DFT results

According to LDA, Zn24S23 (Pm) has a density of 4.41 g/cm³.
At the r2SCAN+rVV10 level, Li5 Mo2 Na1 Se4 Te3 (P312, #149) shows a density of 4.81 g/cm³, an energy above competing phases of 88 meV/atom and a cohesive energy of 3.56 eV/atom.
At the r2SCAN level, Al2 Ba1 O6 Th1 (P-1, #2) shows a density of 5.55 g/cm³, an energy above competing phases of 194 meV/atom and a cohesive energy of 6.60 eV/atom.
According to r2SCAN, Cs2 Lu1 S8 Si2 Y1 (P2<sub>1</sub>, #4) has a density of 3.71 g/cm³, an energy above competing phases of 1 meV/atom and a cohesive energy of 4.70 eV/atom.
According to r2SCAN, Ag8 O27 Ru8 (P1, #1) has a density of 6.92 g/cm³, an energy above competing phases of 16 meV/atom, a cohesive energy of 4.22 eV/atom and a states at Fermi level of 0.22 per eV per atom.
At the r2SCAN level, Ca1 Cu1 F3 S1 Sr1 (P4/nmm, #129) shows a density of 4.30 g/cm³, an energy above competing phases of 38 meV/atom and a cohesive energy of 5.01 eV/atom.
At the r2SCAN level, Hf6 P10 U3 (P1, #1) shows a density of 9.07 g/cm³, a cohesive energy of 5.98 eV/atom and a states at Fermi level of 0.408 per eV per atom.
According to r2SCAN+rVV10, Ag (C2/m, #12) has a density of 9.74 g/cm³, an energy above competing phases of 72 meV/atom, a cohesive energy of 3.10 eV/atom and a states at Fermi level of 0.27 per eV per atom. Experimentally, Ag (Fm-3m) has a density of 10.5 g/cm³ (pure) and a cohesive energy of 284.9 kJ/mol, or 2.953 eV per atom.